DFT results

With r²SCAN+SOC, we obtain for free holes in Bi6O16P2Ti (C2) (remark: The holes are so heavy that they may hop rather than move in bands, which the calculation assumes) a 600 K Seebeck coefficient when doped to 1e+18 carriers per cubic centimeter of 810 uV/K, a 600 K Seebeck coefficient when doped to 1e+19 carriers per cubic centimeter of 612 uV/K, a 600 K Seebeck coefficient when doped to 1e+20 carriers per cubic centimeter of 413 uV/K and a 600 K Seebeck coefficient when doped to 1e+21 carriers per cubic centimeter of 215 uV/K.
Calculations on free holes in Bi2O2Se (I4/mmm) with HSE06+SOC yield a 600 K Seebeck coefficient when doped to 1e+18 carriers per cubic centimeter of 706 uV/K, a 600 K Seebeck coefficient when doped to 1e+19 carriers per cubic centimeter of 511 uV/K, a 600 K Seebeck coefficient when doped to 1e+20 carriers per cubic centimeter of 316 uV/K and a 600 K Seebeck coefficient when doped to 1e+21 carriers per cubic centimeter of 152 uV/K.
With HSE06+SOC, we obtain for n-type conduction in barium lead fluoride (BaPbF6) (R-3) a 600 K Seebeck coefficient when doped to 1e+18 carriers per cubic centimeter of -554 uV/K, a 600 K Seebeck coefficient when doped to 1e+19 carriers per cubic centimeter of -357 uV/K, a 600 K Seebeck coefficient when doped to 1e+20 carriers per cubic centimeter of -172 uV/K and a 600 K Seebeck coefficient when doped to 1e+21 carriers per cubic centimeter of -49 uV/K.
With HSE06+SOC, we obtain for holes in hexagonal BaBr2 (P-62m) a 600 K Seebeck coefficient when doped to 1e+18 carriers per cubic centimeter of 720 uV/K, a 600 K Seebeck coefficient when doped to 1e+19 carriers per cubic centimeter of 521 uV/K, a 600 K Seebeck coefficient when doped to 1e+20 carriers per cubic centimeter of 324 uV/K and a 600 K Seebeck coefficient when doped to 1e+21 carriers per cubic centimeter of 135 uV/K.
Calculations on n-type conduction in H2MgO6Se2 (P21/c) with r²SCAN+SOC yield a 600 K Seebeck coefficient when doped to 1e+18 carriers per cubic centimeter of -681 uV/K, a 600 K Seebeck coefficient when doped to 1e+19 carriers per cubic centimeter of -483 uV/K, a 600 K Seebeck coefficient when doped to 1e+20 carriers per cubic centimeter of -288 uV/K and a 600 K Seebeck coefficient when doped to 1e+21 carriers per cubic centimeter of -121 uV/K.
With HSE06+SOC, we obtain for n-type conduction in rubidium zinc phosphide (RbZn4P3) (P4/mmm) a 600 K Seebeck coefficient when doped to 1e+18 carriers per cubic centimeter of -477 uV/K, a 600 K Seebeck coefficient when doped to 1e+19 carriers per cubic centimeter of -279 uV/K and a 600 K Seebeck coefficient when doped to 1e+20 carriers per cubic centimeter of -92 uV/K.
Calculations on n-type conduction in In2O5P (P-1) with HSE06+SOC yield a 600 K Seebeck coefficient when doped to 1e+18 carriers per cubic centimeter of -578 uV/K, a 600 K Seebeck coefficient when doped to 1e+19 carriers per cubic centimeter of -380 uV/K, a 600 K Seebeck coefficient when doped to 1e+20 carriers per cubic centimeter of -194 uV/K and a 600 K Seebeck coefficient when doped to 1e+21 carriers per cubic centimeter of -55 uV/K.
With r²SCAN+SOC, we obtain for holes in Cs2PbO3 (Cmcm) (remark: The holes are so heavy that they may hop rather than move in bands, which the calculation assumes) a 600 K Seebeck coefficient when doped to 1e+18 carriers per cubic centimeter of 828 uV/K, a 600 K Seebeck coefficient when doped to 1e+19 carriers per cubic centimeter of 630 uV/K, a 600 K Seebeck coefficient when doped to 1e+20 carriers per cubic centimeter of 432 uV/K and a 600 K Seebeck coefficient when doped to 1e+21 carriers per cubic centimeter of 237 uV/K.
With r²SCAN+SOC, we obtain for free holes in barium vanadium selenide (Ba3V2Se8) (R-3m) (remark: The undoped crystal's own electrons and holes change the coefficient by 10 μV/K or more up to 10¹⁸ per cm³ at 900 K, and the second set's often at heavier doping and lower temperature too. Those values hang on the gap, and on giving electrons and holes the same relaxation time. r2SCAN usually makes a gap too narrow. HSE06 gives these bands a gap of 1.50 eV) a 600 K Seebeck coefficient when doped to 1e+18 carriers per cubic centimeter of 567 uV/K, a 600 K Seebeck coefficient when doped to 1e+19 carriers per cubic centimeter of 370 uV/K, a 600 K Seebeck coefficient when doped to 1e+20 carriers per cubic centimeter of 184 uV/K and a 600 K Seebeck coefficient when doped to 1e+21 carriers per cubic centimeter of 92 uV/K.
Calculations on holes in NiP (Pbca) with HSE06+SOC yield a 600 K Seebeck coefficient when doped to 1e+18 carriers per cubic centimeter of -4 uV/K, a 600 K Seebeck coefficient when doped to 1e+19 carriers per cubic centimeter of -4 uV/K, a 600 K Seebeck coefficient when doped to 1e+20 carriers per cubic centimeter of -3 uV/K and a 600 K Seebeck coefficient when doped to 1e+21 carriers per cubic centimeter of 2 uV/K.
With HSE06+SOC, we obtain for holes in BaSrTi2N4 (P4mm) a 600 K Seebeck coefficient when doped to 1e+18 carriers per cubic centimeter of 753 uV/K, a 600 K Seebeck coefficient when doped to 1e+19 carriers per cubic centimeter of 555 uV/K, a 600 K Seebeck coefficient when doped to 1e+20 carriers per cubic centimeter of 358 uV/K and a 600 K Seebeck coefficient when doped to 1e+21 carriers per cubic centimeter of 174 uV/K.
With HSE06+SOC, we obtain for n-type conduction in GeO6Te2 (P21/c) a 600 K Seebeck coefficient when doped to 1e+18 carriers per cubic centimeter of -748 uV/K, a 600 K Seebeck coefficient when doped to 1e+19 carriers per cubic centimeter of -550 uV/K, a 600 K Seebeck coefficient when doped to 1e+20 carriers per cubic centimeter of -352 uV/K and a 600 K Seebeck coefficient when doped to 1e+21 carriers per cubic centimeter of -154 uV/K.